Calculated properties

[r²SCAN] a-InGaZnO₄ cooled at a rate of 270 × 10¹² K/s, In atom (bonded to 6 O; 3.70 Å from the defect) at an O vacancy (charge +2; the missing O was bonded to 3 In and 1 Ga; nearest metals In at 2.2 Å, In at 2.3 Å, Ga at 2.3 Å, In at 2.7 Å and In at 3.4 Å) (remark: such values missed their lab check, which had only other elements; a learned potential made the glass; the structure isn't a minimum in HSE06; the sign means little, as η is near 1): ¹¹⁵In NQCC (C_Q) = 282 MHz, EFG asymmetry parameter η = 0.98
[r²SCAN] zinc blende AlN with Zn on 12.5% of the cation sites and Hf on 12.5% of the cation sites, stress-free, one quasi-random Al36Zn6Hf6N48 cell (remark: not checked against measurements): unit-cell dimension a = 4.469 Å
[RPBE//rev-vdW-DF2] CH₂C(CH₂)O(ads) → CH₂C(CH)O(ads) + H(ads) on the Ru(101̄5) surface: activation barrier relative to the adsorbed reactant = 1.00 eV
[ωB97M-V//r²SCAN+rVV10 with a CCSD(T) cluster correction] amorphous SiO₂ with an OH coverage of 4.1 nm⁻², etch step (*O)SiF3 + HCl(g) → *OH + SiClF3(g) (HCl breaking the last Si-O back bond; once the site has reacted with 2 HF), bonded neighbors of one Si in the initial state: F (1.56 Å), F (1.57 Å), F (1.57 Å), O (1.60 Å), lateral cell area 1.45 nm² (remark: not checked against measurements; a better way to the gas may need less; one patch of a glass that a learned potential made; one site of one small amorphous model; the surface is metastable, as it has a lower form): desorption energy (E_des) of the gas-phase product = 0.37 eV
[r²SCAN on r²SCAN+rVV10 geometries] a free-standing (110) film of 6 cation layers cut from tetragonal (P42/nmc) HfO2, indexed on a 3.6 × 3.6 × 5.2 Å cell, with 1 × (O replaced by 2 F) on each face per 26 Å² cell (remark: not checked against measurements): parent bulk phase energy with the monoclinic (P21/c) bulk set to zero = 147.5 meV per cation
[r²SCAN] amorphous mixed oxide of indium, gallium and zinc in the atomic proportions 2:1:1, Zn atom (bonded to 4 O; 3.66 Å from the defect) at an O vacancy holding one H (charge +1; as H on metal; the missing O was bonded to 3 In and 1 Zn; nearest metals Zn at 1.9 Å, In at 2.1 Å, In at 2.5 Å, In at 2.6 Å and Zn at 3.5 Å) (remark: such values missed their lab check; a learned potential made the glass): nuclear quadrupole coupling constant C_Q of ⁶⁷Zn = -9.0 MHz, EFG asymmetry parameter η = 0.54
[r²SCAN (VASP)] cubic gallium phosphide [F4̄3m], substitutional Sb on the Ga site at the (111) intrinsic stacking fault, net charge 0 e (remark: not checked against measurements): ΔE_seg (site adjacent to the fault plane, nearest position, negative = segregation favored) = -0.281 eV, change in the fault energy per 1% of sites (of the Ga sites, estimated for a dilute random solution) = -5.0 mJ/m²
[r²SCAN+rVV10] bare Mo(110), O atom (bonded to Mo, and to Mo of the surface) of intact adsorbed MoO2Cl2, coverage 0.89 per nm² (remark: partly dissociated, with a bond stretched by over 18%; at best metastable, as a reacted form is lower): oxygen–molybdenum bond length = 1.93 Å, interatomic distance of the O-Mo bond (adsorbate to substrate) = 1.91 Å, height relative to the topmost heavy atom of the surface before adsorption = 2.2 Å